- MoS4Sb (P-1, #2): r2SCAN+rVV10 enthalpy of formation -0.48 eV atom⁻¹